| crystal | symmetry | method | result |
|---|---|---|---|
| LiNi4Cd | F-43m | DFT-r2SCAN | plasma frequency 4.29 eV; rms Fermi velocity 3.98 ×10⁵ m/s; resistivity times mean free path 11.5 ×10⁻¹⁶ Ω m²; spin polarisation of current 6 % |
| Ca3Mg4Au4 | Immm | DFT-r2SCAN | resistivity times mean free path along worst axis 25.1 ×10⁻¹⁶ Ω m² |
| PbS2O3 | Pbca, #61 | r2SCAN+rVV10 | electrons per atom (filled shells, Pb 6s) 2.0; band centre from the valence band top (filled shells, Pb 6s) -5.62 eV; electrons per atom (filled shells, Pb 6p) 1.0; band centre from the valence band top (filled shells, Pb 6p) -3.54 eV; electrons per atom (filled shells, S 3p) 2.9; band centre from the valence band top (filled shells, S 3p) -2.63 eV |
| MgCoNiAl | F-43m | DFT-r2SCAN | largest spin moment within a sphere 1.18 μB |
| Rb4KF6 | R-3c | DFT-HSE06 | calculated band gap 0.00 eV |
| Nb2Fe3Ru | R-3m, #166 | DFT-r2SCAN | electrons per atom (filled shells, Nb 4d) 4.3; band centre from the Fermi level (filled shells, Nb 4d) -2.36 eV; electrons per atom (filled shells, Fe 3d) 6.7; band centre from the Fermi level (filled shells, Fe 3d) -2.93 eV; electrons per atom (filled shells, Ru 4d) 7.3; band centre from the Fermi level (filled shells, Ru 4d) -3.20 eV |
| MnAu6Ga2 | C2/c, #15 | DFT-r2SCAN | quadrupole coupling size (Ga) 19.2 MHz; highest NQR line (Ga) 9.70 MHz |
| TlCuAsSe3 | P21/m, #11 | r2SCAN+rVV10 | electrons per atom (filled shells, Tl 6s) 1.9; band centre from the Fermi level (filled shells, Tl 6s) -4.65 eV; electrons per atom (filled shells, Tl 6p) 1.1; electrons per atom (filled shells, Cu 3d) 9.6; band centre from the Fermi level (filled shells, Cu 3d) -2.47 eV; electrons per atom (filled shells, As 4s) 1.9 |
| La2Rh2Ir3B4 | Fmmm | DFT-r2SCAN | states at the Fermi level per eV per atom of its element (La 5d) 0.45; states at the Fermi level per eV per atom of its element (La 4f) 0.090; states at the Fermi level per eV per atom of its element (Rh 4d) 0.24; states at the Fermi level per eV per atom of its element (Ir 5d) 0.21; states at the Fermi level per eV per atom of its element (B 2p) 0.13 |
| Th2In | I4/mcm | DFT-r2SCAN | absorption of a small sphere in water (400 to 700 nm) 14 μm²/μm³; absorption of a small sphere in water (700 to 1350 nm) 3.3 μm²/μm³ |
| Fr3VBr6 | R-3c, #167 | r2SCAN+U+rVV10 | site moments (V) 1.86 μB |
| AgB3O5 | Pna21, #33 | r2SCAN shifted to the HSE06 gap | refractive index at long wavelengths 1.70; electronic permittivity 2.88; refractive index at 589 nm 1.72; birefringence at long wavelengths 0.048; birefringence at 589 nm 0.050; Abbe number 60 |